With DFT-r2SCAN, we obtain for Os3Ir2Cu3 intermetallic [R3m, no. 160] a net moment of 0.00 μB/atom.
With r2SCAN+U, we obtain for Ba2TiSi2O7Te [P4bm, no. 100] a net moment of 0.00 μB/atom.
With HSE06+D3, we obtain for copper titanium telluride (Cu3TiTe2) [R-3m, no. 166] a net moment of 0.13 μB/atom.
Calculations on rubidium lithium zinc selenide (RbLiZnSe2) [I-4m2, no. 119] with HSEsol yield a net moment of 0.00 μB/atom.
With DFT-r2SCAN, we obtain for Sc4Ru7Ge2As4 [Fmm2, no. 42] a net moment of 0.00 μB/atom.
Calculations on vulcanite (CuTe) [Pmmn, no. 59] with DFT-PBEsol yield a net moment of 0.00 μB/atom.
With r2SCAN+rVV10, we obtain for sodium chromium oxide (NaCr2O4) [P21/m, no. 11] (remark: the magnetic order is undecided) a net moment of 0.71 μB/atom.
Calculations on scandium zirconium chloride (Sc2ZrCl4) [Cm, no. 8] with DFT-r2SCAN yield a net moment of 0.00 μB/atom.